r2SCAN+rVV10 run on oxygen dangling bond (two hafnium neighbors) with added hydrogen close to the interface of amorphous HfO2 on single-layer MoS2, z = 1.2 Å into amorphous HfO2, with z = 0 at interface 1 (remark: one site in one model; a lower structure may be missing; not checked against measurements) finished: binding energy (positive if bound) relative to interstitial H 5.4 Å into the amorphous HfO2 (Fermi level at the VBM of monolayer MoS2) = 0.48 eV, binding energy (positive if bound) relative to interstitial H 5.4 Å into the amorphous HfO2 (Fermi level at mid-gap of monolayer MoS2) = 0.62 eV, binding energy (positive if bound) relative to interstitial H 5.4 Å into the amorphous HfO2 (Fermi level at the CBM of monolayer MoS2) = 0.62 eV